DFT results

formula & theory & remark & 0 K thermochemical threshold energy [eV] \\
\hline
the gas-phase dissociative ionization e⁻ + GeF2(NH2)2 → GeF(NH2)2 + F⁺ + 2 e⁻ & B2GP-PLYP-D3(BJ)//ωB97X-D3(BJ) & not checked against measurements & 22.94 \\